DFT results

Sn7Ge4Si [P3m1] | MACE-MPA-0 (machine-learned potential) | cell volume per atom 29.7 Å3/atom
AuCoTe2 [P63/mmc] | PET-MAD-S 1.6 (machine-learned potential) | cell volume per atom 24.0 Å3/atom
HfZr3Ag2 [P4mm] | HISS | cell volume per atom 21.3 Å3/atom
TiCuCoAl [F-43m] | PBEsol | cell volume per atom 12.6 Å3/atom
NbVB8 [#12], 12 GPa | HSE06 | cell volume per atom 8.0 Å3/atom
In3GaP2Sb2 [#8] | r²SCAN+SOC | cell volume per atom 28.7 Å3/atom
NbWMo3 [#63] | PET-OMat-S (machine-learned potential) | cell volume per atom 16.3 Å3/atom
BaAgAuSe2 [Cmme] | r2SCAN | cell volume per atom 25.7 Å3/atom
AgZn2InO4 [I-42m] | HSE06 | cell volume per atom 13.9 Å3/atom
V6WPt [#139] | HSE06 | cell volume per atom 13.4 Å3/atom
Ga2AlIn2N5 [#160] | HSE06 | cell volume per atom 12.8 Å3/atom
Cs2SrMnI2Br4 [I4/mmm] | vdW-DF-cx | cell volume per atom 37.2 Å3/atom